Simulation summary

We ran harmonic transition-state theory on r²SCAN+rVV10//rev-vdW-DF2 on the step from cyclo[C(CHC)CH(O)CHCHCHCH]* and O* (initial state) to cyclo[C(CHC)CH(O)CCHCHCH]* and OH* (final state) on the Ru(10-15) facet (remark: the same calculation in rev-vdW-DF2 missed its lab check on barriers) and found that its lg(k_f/s⁻¹) at 200 °C, site-normalised, unit coverages is -7.0, its lg(k_f/s⁻¹) at 300 °C, site-normalised, unit coverages is -3.5, its lg(k_f/s⁻¹) at 400 °C, site-normalised, unit coverages is -1.1 and its log10 of the backward rate constant in site⁻¹ s⁻¹ at 300 °C and unit coverages is 3.2. We ran harmonic transition-state theory on optB88-vdW//rev-vdW-DF2 on the bimolecular surface reaction of MoO2Br2 and SiH3 adsorbates to MoO2Br and SiH3Br adsorbates on the (110) face of molybdenum (remark: the same calculation in rev-vdW-DF2 missed its lab check on barriers; a much lower path may exist; only an estimate, as no saddle converged; further bonds break past the saddle) and found that its lg(k_f/s⁻¹) at 200 °C, site-normalised, unit coverages is -33.9, its lg(k_f/s⁻¹) at 300 °C, site-normalised, unit coverages is -25.4, its lg(k_f/s⁻¹) at 400 °C, site-normalised, unit coverages is -19.4 and its log10 of the backward rate constant in site⁻¹ s⁻¹ at 300 °C and unit coverages is -16.9. When PF3* dissociation to PF2* + F* at the (211) surface of rhodium is calculated with harmonic transition-state theory on RPBE//rev-vdW-DF2, the log10 of the forward rate constant in s⁻¹ at 200 °C is 1.6, the log10 of the forward rate constant in s⁻¹ at 300 °C is 3.5, the log10 of the forward rate constant in s⁻¹ at 400 °C is 4.9, the log10 of the backward rate constant in site⁻¹ s⁻¹ at 300 °C and unit coverages is 3.0 and the log10 of the reaction probability per incident gas molecule at 300 °C is -1.7.